Relaxed structures from a DFT study of O on S's site at the S core of the 30° Shockley partial in ZnS (F-43m)

They can include metastable forms and reference structures, such as a clean host or a free molecule. Learned potentials proposed many of the starting structures, and made any amorphous part.

The defect in the dipole's cell (OS287Zn288, charge +1, net moment 1 μB), relaxed in r2SCAN:
576
Lattice="20.4859 -18.6917 0.9476 19.2474 18.6917 -1.1336 0 0 15.2456" pbc="T T T"
Zn 12.671 9.677 -0.463
Zn 25.904 9.778 -0.527
S 12.695 12.035 -0.462
S 25.913 12.094 -0.488
S 21.545 5.83 -0.363
Zn 17.084 6.556 -0.365
Zn 23.725 6.64 -0.424
S 17.093 8.903 -0.4
S 23.716 8.962 -0.443
Zn 19.294 9.699 -0.395
S 19.319 12.038 -0.377
Zn 14.915 12.796 -0.39
Zn 21.522 12.84 -0.406
Zn 21.595 3.502 -0.277
S 21.575 15.173 -0.342
Zn 17.19 15.934 -0.304
S 24.018 -0.402 -0.074
Zn 19.569 0.379 -0.08
Zn 26.147 0.442 -0.107
S 17.394 -0.405 -0.046
Zn 12.682 0.225 -0.009
S 22.005 -3.503 0.098
Zn 17.542 -2.731 0.111
Zn 24.197 -2.74 0.116
S 15.364 -3.506 0.201
S 28.753 -3.444 0.219
Zn 15.434 -5.825 0.267
Zn 28.739 -5.831 0.306
S 13.243 -6.605 0.393
Zn 11.014 -2.502 0.433
O 11.014 -0.594 0.403
Zn 30.994 -2.778 0.539
Zn 8.87 -5.801 0.553
S 8.877 -3.489 0.626
S 35.451 -3.547 0.625
Zn 4.537 -2.714 0.737
S 4.664 -0.38 0.841
S 31.182 -0.399 0.809
S 37.789 -0.415 0.755
Zn 9.344 0.253 0.764
Zn 35.619 0.382 0.801
Zn 2.482 0.403 0.907
S 35.754 2.711 0.982
Zn 4.851 3.51 1.073
Zn 31.469 3.605 1.113
S 9.354 2.626 1.155
S 31.444 5.901 1.182
Zn 7.12 6.602 1.225
Zn 29.254 0.629 1.315
S 29.253 2.874 1.347
Zn 11.564 3.397 1.434
S 11.56 5.763 1.403
Zn 27.016 6.693 1.355
S 13.777 8.898 1.449
S 27.01 8.998 1.368
Zn 24.816 12.869 1.428
S 18.224 5.807 1.547
S 24.848 5.859 1.478
Zn 13.769 6.541 1.488
Zn 20.416 6.599 1.538
S 20.408 8.932 1.509
Zn 15.985 9.677 1.501
Zn 22.602 9.735 1.467
S 16.013 12.024 1.515
S 22.617 12.063 1.493
Zn 18.222 12.813 1.531
S 16.078 2.687 1.601
S 22.725 2.716 1.635
Zn 18.27 3.47 1.631
Zn 24.876 3.543 1.555
S 18.275 15.153 1.594
Zn 20.489 15.958 1.57
S 20.718 -0.403 1.828
S 27.323 -0.384 1.827
Zn 16.218 0.356 1.83
Zn 22.882 0.393 1.812
S 14.043 -0.425 1.899
S 23.107 -15.951 2.016
S 18.681 -3.51 2.015
S 25.357 -3.488 2.04
Zn 20.865 -2.734 1.99
Zn 18.718 -15.177 2.057
S 18.767 -12.846 2.129
S 25.382 -12.837 2.104
Zn 20.974 -12.056 2.097
S 20.989 -9.72 2.123
Zn 23.194 -8.945 2.123
S 23.187 -6.602 2.093
Zn 18.744 -5.838 2.099
Zn 25.391 -5.843 2.126
Zn 27.566 -2.752 2.087
Zn 14.245 -2.731 2.117
Zn 14.408 -12.034 2.213
S 27.623 -9.732 2.181
Zn 16.585 -8.94 2.173
S 16.554 -6.619 2.161
S 29.852 -6.61 2.229
S 14.387 -9.722 2.253
Zn 29.839 -8.981 2.276
Zn 12.132 -5.807 2.303
S 12.068 -3.495 2.308
Zn 9.966 -8.923 2.394
S 9.946 -6.615 2.445
Zn 32.078 -5.886 2.386
S 32.117 -3.521 2.447
Zn 34.359 -2.773 2.533
S 5.604 -3.5 2.635
Zn 7.812 -2.705 2.555
S 7.991 -0.382 2.641
S 34.491 -0.424 2.695
Zn 5.808 0.399 2.739
Zn 32.359 0.427 2.736
Zn 38.905 0.39 2.665
S 1.352 -0.394 2.796
Zn 34.701 3.524 2.897
S 5.957 2.736 2.977
S 32.485 2.737 3.001
Zn 8.211 3.451 3.031
S 8.225 5.811 3.13
Zn 30.345 6.68 3.103
S 28.138 5.926 3.248
S 10.457 8.919 3.247
Zn 28.114 3.639 3.265
Zn 10.447 6.551 3.292
Zn 12.671 9.676 3.347
Zn 25.895 9.758 3.285
S 12.695 12.034 3.348
S 25.891 12.07 3.326
S 12.735 2.647 3.395
S 14.899 5.789 3.41
S 21.544 5.829 3.446
Zn 17.1 6.572 3.447
Zn 23.723 6.633 3.386
S 17.097 8.914 3.411
S 23.708 8.954 3.368
Zn 19.298 9.705 3.416
S 19.318 12.042 3.433
Zn 14.915 12.796 3.42
Zn 21.521 12.842 3.405
S 19.423 2.709 3.547
S 26.002 2.746 3.465
Zn 14.936 3.441 3.491
Zn 21.599 3.502 3.531
S 21.565 15.175 3.468
Zn 17.188 15.935 3.505
S 17.419 -0.407 3.727
S 24.017 -0.402 3.734
Zn 19.589 0.381 3.714
Zn 26.146 0.44 3.703
Zn 12.989 0.333 3.827
Zn 22.01 -15.172 3.924
S 22.003 -3.502 3.907
Zn 17.558 -2.731 3.914
Zn 24.196 -2.741 3.926
S 19.795 -15.967 3.954
S 22.067 -12.834 3.998
Zn 17.683 -12.055 4.041
Zn 24.282 -12.058 4.007
S 24.304 -9.712 4.031
Zn 19.882 -8.945 4.029
S 19.861 -6.612 4.006
S 26.526 -6.591 4.043
Zn 22.058 -5.84 3.992
S 15.387 -3.528 4.001
S 28.752 -3.443 4.031
S 15.477 -12.847 4.107
S 17.682 -9.728 4.073
Zn 26.518 -8.952 4.079
Zn 15.441 -5.847 4.071
Zn 28.738 -5.83 4.117
Zn 13.283 -8.951 4.166
S 13.256 -6.642 4.174
S 11.075 -9.708 4.283
Zn 11.036 -2.805 4.288
Zn 8.847 -5.856 4.371
S 35.449 -3.547 4.436
Zn 30.994 -2.778 4.351
S 8.835 -3.55 4.451
Zn 4.524 -2.707 4.549
S 4.641 -0.372 4.63
S 31.183 -0.4 4.621
S 37.787 -0.413 4.56
Zn 8.963 0.387 4.636
Zn 35.617 0.383 4.611
S 11.037 -0.55 4.65
Zn 2.461 0.406 4.705
S 35.752 2.713 4.794
Zn 4.844 3.516 4.879
Zn 31.469 3.601 4.925
S 9.296 2.703 4.975
S 31.444 5.896 4.993
Zn 7.121 6.598 5.031
Zn 29.253 0.626 5.127
S 29.252 2.871 5.158
S 11.556 5.756 5.216
Zn 27.014 6.682 5.166
S 27.006 8.986 5.18
Zn 24.805 12.862 5.241
Zn 11.557 3.377 5.252
S 24.846 5.854 5.289
Zn 13.763 6.544 5.302
S 13.775 8.901 5.261
S 20.409 8.936 5.321
Zn 15.984 9.679 5.313
Zn 22.602 9.734 5.28
S 16.011 12.026 5.326
S 22.608 12.06 5.305
Zn 18.22 12.814 5.342
S 16.115 2.7 5.415
S 22.727 2.716 5.445
Zn 18.3 3.487 5.444
Zn 24.878 3.54 5.366
S 18.236 5.82 5.36
Zn 20.427 6.606 5.351
S 18.269 15.155 5.405
Zn 20.481 15.96 5.381
S 20.72 -0.4 5.638
S 27.32 -0.384 5.638
Zn 16.366 0.375 5.649
Zn 22.885 0.393 5.623
S 14.23 -0.434 5.722
S 23.101 -15.949 5.825
S 18.684 -3.508 5.827
Zn 20.868 -2.731 5.801
Zn 18.715 -15.175 5.866
S 18.764 -12.844 5.941
S 25.38 -12.832 5.912
Zn 20.972 -12.054 5.907
S 20.986 -9.718 5.934
Zn 23.192 -8.944 5.933
S 23.184 -6.6 5.905
Zn 18.744 -5.837 5.91
Zn 25.389 -5.842 5.938
S 25.355 -3.487 5.852
Zn 14.293 -2.753 5.92
Zn 27.564 -2.752 5.898
Zn 14.409 -12.041 6.025
S 27.624 -9.734 5.991
Zn 16.584 -8.944 5.986
S 16.554 -6.622 5.975
S 29.852 -6.61 6.04
S 14.386 -9.731 6.065
Zn 29.838 -8.98 6.087
Zn 12.171 -5.933 6.117
S 12.163 -3.645 6.132
Zn 9.964 -8.949 6.206
Zn 32.078 -5.885 6.197
S 9.952 -6.644 6.256
S 32.117 -3.521 6.259
Zn 34.36 -2.772 6.344
S 5.58 -3.508 6.446
Zn 7.784 -2.71 6.369
S 7.826 -0.385 6.512
S 34.493 -0.423 6.508
Zn 32.361 0.427 6.549
Zn 38.896 0.391 6.474
S 1.341 -0.391 6.604
Zn 5.684 0.417 6.58
Zn 34.701 3.526 6.711
S 5.926 2.749 6.797
S 32.485 2.737 6.815
Zn 8.178 3.473 6.873
Zn 30.345 6.671 6.917
S 8.216 5.826 6.953
Zn 28.113 3.635 7.078
S 28.137 5.921 7.061
Zn 10.445 6.553 7.103
S 10.456 8.92 7.059
Zn 25.897 9.757 7.096
S 25.894 12.07 7.134
S 12.76 2.66 7.201
S 14.905 5.8 7.219
Zn 23.728 6.635 7.199
S 17.098 8.919 7.223
S 23.71 8.955 7.18
Zn 12.67 9.679 7.159
Zn 19.298 9.706 7.228
S 12.695 12.037 7.16
S 19.314 12.042 7.246
Zn 14.915 12.798 7.232
Zn 21.515 12.84 7.218
S 26.001 2.744 7.278
Zn 14.959 3.457 7.296
Zn 21.61 3.507 7.345
S 21.549 5.833 7.259
Zn 17.106 6.579 7.259
S 21.552 15.172 7.281
Zn 17.189 15.937 7.319
S 19.437 2.714 7.364
Zn 19.625 0.389 7.544
Zn 26.144 0.439 7.517
S 17.464 -0.404 7.576
S 24.014 -0.401 7.55
Zn 13.097 0.358 7.59
Zn 22.004 -15.168 7.733
S 22.001 -3.5 7.722
Zn 17.577 -2.731 7.735
Zn 24.195 -2.74 7.739
S 11.016 -0.577 7.734
S 19.789 -15.965 7.765
S 22.066 -12.831 7.808
Zn 24.281 -12.055 7.818
S 24.304 -9.709 7.841
Zn 19.88 -8.943 7.843
S 19.858 -6.609 7.821
Zn 22.056 -5.839 7.805
S 15.408 -3.529 7.826
S 28.752 -3.443 7.842
S 15.476 -12.844 7.925
Zn 17.682 -12.054 7.856
S 17.679 -9.726 7.89
Zn 26.519 -8.951 7.888
S 26.526 -6.591 7.854
Zn 15.45 -5.849 7.891
Zn 28.739 -5.829 7.928
Zn 13.291 -8.979 7.994
S 13.276 -6.676 8.018
Zn 11.055 -2.846 8.032
S 11.077 -9.719 8.098
Zn 8.85 -5.859 8.174
S 8.843 -3.55 8.246
S 35.45 -3.545 8.248
Zn 30.994 -2.778 8.162
Zn 4.508 -2.713 8.362
S 31.183 -0.399 8.433
S 37.792 -0.412 8.378
Zn 9.024 0.364 8.443
Zn 35.62 0.383 8.425
S 4.581 -0.378 8.47
Zn 2.417 0.412 8.531
S 35.752 2.713 8.607
Zn 4.824 3.526 8.7
Zn 31.469 3.603 8.739
S 9.317 2.685 8.78
S 31.444 5.897 8.81
Zn 29.254 0.626 8.941
Zn 7.114 6.61 8.852
S 29.253 2.872 8.972
S 11.558 5.758 9.023
Zn 27.016 6.685 8.979
S 27.009 8.988 8.991
Zn 24.807 12.863 9.05
Zn 11.575 3.379 9.065
S 24.847 5.856 9.103
Zn 13.765 6.547 9.113
S 13.776 8.903 9.073
S 20.41 8.937 9.132
Zn 15.984 9.681 9.126
Zn 22.603 9.734 9.091
S 16.011 12.028 9.139
S 22.61 12.061 9.115
S 16.114 2.705 9.226
Zn 24.879 3.541 9.181
S 18.237 5.821 9.171
Zn 20.428 6.606 9.163
Zn 18.221 12.815 9.156
S 18.27 15.155 9.22
Zn 20.482 15.96 9.2
S 22.728 2.717 9.262
Zn 18.3 3.487 9.256
Zn 22.889 0.394 9.445
S 14.185 -0.415 9.527
S 20.724 -0.399 9.474
S 27.321 -0.384 9.451
Zn 16.336 0.378 9.462
S 23.084 -15.945 9.639
Zn 20.871 -2.73 9.62
Zn 18.716 -15.175 9.68
S 25.374 -12.824 9.727
Zn 20.974 -12.055 9.72
S 20.988 -9.718 9.746
Zn 23.194 -8.945 9.746
S 23.185 -6.6 9.716
Zn 18.745 -5.835 9.729
Zn 25.39 -5.843 9.749
S 18.687 -3.505 9.654
S 25.355 -3.487 9.663
Zn 27.564 -2.752 9.71
Zn 14.28 -2.738 9.72
S 18.766 -12.844 9.753
Zn 14.409 -12.037 9.847
S 27.622 -9.726 9.805
Zn 16.584 -8.939 9.805
S 16.554 -6.617 9.801
S 14.387 -9.727 9.902
Zn 29.839 -8.979 9.899
S 29.853 -6.608 9.851
Zn 12.165 -5.897 9.925
S 12.143 -3.603 9.921
Zn 9.967 -8.943 10.016
Zn 32.079 -5.885 10.01
S 9.954 -6.638 10.062
S 32.118 -3.521 10.071
S 5.584 -3.508 10.249
Zn 34.361 -2.773 10.157
Zn 7.79 -2.707 10.169
S 7.834 -0.385 10.29
S 34.494 -0.423 10.32
Zn 38.898 0.39 10.298
S 1.343 -0.392 10.443
Zn 5.695 0.417 10.374
Zn 32.362 0.428 10.361
Zn 34.702 3.525 10.524
S 5.929 2.749 10.6
S 32.486 2.738 10.627
Zn 8.185 3.465 10.674
Zn 30.347 6.685 10.73
S 8.218 5.821 10.76
Zn 28.115 3.642 10.891
S 28.139 5.929 10.875
Zn 10.446 6.551 10.912
S 10.457 8.919 10.87
Zn 25.897 9.759 10.906
S 25.895 12.071 10.942
S 12.758 2.672 11.014
S 14.905 5.804 11.03
Zn 23.725 6.634 11.011
S 17.1 8.92 11.035
S 23.71 8.954 10.992
Zn 12.67 9.677 10.972
Zn 19.301 9.708 11.04
S 12.695 12.035 10.973
Zn 14.915 12.797 11.046
Zn 21.523 12.843 11.03
S 26.003 2.747 11.092
Zn 14.95 3.46 11.106
S 21.546 5.83 11.072
Zn 17.106 6.58 11.069
S 19.32 12.044 11.058
S 21.568 15.176 11.093
Zn 17.189 15.935 11.133
S 19.424 2.711 11.18
Zn 21.6 3.503 11.159
S 10.962 -0.544 11.34
Zn 26.148 0.441 11.331
S 17.411 -0.397 11.408
S 24.019 -0.401 11.366
Zn 13.019 0.35 11.415
Zn 19.584 0.384 11.364
S 22.005 -3.501 11.537
S 19.789 -15.966 11.579
Zn 22.004 -15.169 11.554
S 22.066 -12.831 11.623
Zn 24.281 -12.056 11.638
S 19.863 -6.611 11.635
Zn 22.059 -5.84 11.618
S 15.381 -3.508 11.642
Zn 17.557 -2.724 11.551
Zn 24.198 -2.74 11.552
S 15.479 -12.845 11.74
Zn 17.685 -12.054 11.668
S 17.683 -9.726 11.703
S 24.305 -9.71 11.655
Zn 26.519 -8.951 11.705
Zn 19.884 -8.944 11.655
S 26.527 -6.591 11.666
Zn 15.435 -5.829 11.707
Zn 28.739 -5.829 11.74
S 28.753 -3.443 11.653
Zn 13.28 -8.931 11.815
Zn 11.033 -2.744 11.83
S 11.076 -9.702 11.914
S 13.249 -6.619 11.851
Zn 8.851 -5.851 11.979
S 8.844 -3.548 12.044
Zn 30.994 -2.777 11.973
S 35.45 -3.546 12.061
Zn 4.528 -2.708 12.172
S 31.183 -0.399 12.243
S 37.789 -0.415 12.195
Zn 9.088 0.361 12.221
Zn 35.619 0.381 12.238
S 4.645 -0.374 12.304
Zn 2.467 0.406 12.355
S 35.754 2.711 12.419
Zn 4.844 3.515 12.517
Zn 31.471 3.608 12.549
S 9.312 2.691 12.585
S 31.445 5.903 12.62
Zn 7.123 6.595 12.669
Zn 29.256 0.63 12.752
S 29.255 2.876 12.783
S 11.556 5.76 12.835
Zn 27.016 6.695 12.791
S 27.012 9 12.803
Zn 11.558 3.382 12.87
S 24.848 5.859 12.914
Zn 13.763 6.541 12.926
S 13.776 8.898 12.885
S 20.41 8.934 12.944
Zn 15.984 9.678 12.938
Zn 22.604 9.735 12.903
S 22.618 12.063 12.927
Zn 24.817 12.867 12.861
S 16.087 2.696 13.041
Zn 24.876 3.544 12.992
S 18.228 5.812 12.983
Zn 20.42 6.602 12.975
S 16.013 12.025 12.951
Zn 18.223 12.814 12.967
S 18.276 15.154 13.031
Zn 20.49 15.958 13.01
S 22.725 2.717 13.073
Zn 18.277 3.476 13.071
S 20.713 -0.401 13.279
S 27.325 -0.383 13.263
Zn 16.238 0.367 13.296
Zn 22.879 0.393 13.254
Zn 20.864 -2.732 13.43
S 14.063 -0.401 13.389
S 23.101 -15.949 13.452
Zn 18.717 -15.177 13.494
S 25.38 -12.833 13.542
Zn 20.975 -12.056 13.534
S 23.188 -6.602 13.528
Zn 18.743 -5.835 13.538
S 18.679 -3.506 13.461
S 25.358 -3.487 13.475
Zn 27.567 -2.751 13.522
Zn 14.245 -2.714 13.532
S 18.767 -12.846 13.565
S 20.99 -9.72 13.558
S 27.624 -9.736 13.618
Zn 16.584 -8.934 13.613
Zn 23.195 -8.945 13.558
S 16.551 -6.612 13.607
Zn 25.392 -5.842 13.561
Zn 14.408 -12.027 13.655
S 14.385 -9.715 13.706
Zn 29.839 -8.981 13.71
S 29.852 -6.61 13.663
Zn 9.968 -8.919 13.831
Zn 32.078 -5.886 13.821
Zn 12.132 -5.79 13.757
S 12.075 -3.479 13.771
S 9.949 -6.61 13.879
S 32.117 -3.521 13.882
Zn 34.359 -2.773 13.969
Zn 7.816 -2.712 13.973
S 5.605 -3.502 14.061
S 7.994 -0.395 14.123
S 34.491 -0.424 14.131
Zn 38.907 0.389 14.106
S 1.353 -0.395 14.248
Zn 5.82 0.399 14.203
Zn 32.36 0.428 14.172
Zn 34.702 3.525 14.333
S 5.96 2.737 14.415
S 32.486 2.738 14.437
Zn 8.217 3.441 14.504
Zn 30.347 6.689 14.539
S 8.226 5.805 14.579
Zn 28.114 3.644 14.7
S 28.14 5.931 14.684
Zn 10.447 6.552 14.724
S 10.457 8.919 14.682
S 12.683 2.587 14.822
S 14.883 5.759 14.842
S 26.003 2.748 14.901
Zn 14.887 3.397 14.919
S 19.419 2.707 14.988
S 19.795 -15.967 15.39
Zn 22.011 -15.172 15.363
S 22.068 -12.834 15.434
Zn 24.282 -12.058 15.447
S 19.863 -6.612 15.441
Zn 22.06 -5.841 15.427
S 15.479 -12.846 15.545
Zn 17.685 -12.054 15.477
S 17.684 -9.728 15.509
S 24.306 -9.712 15.466
Zn 26.519 -8.952 15.514
Zn 19.884 -8.945 15.464
S 26.527 -6.592 15.477
Zn 13.277 -8.919 15.615
S 11.076 -9.697 15.721
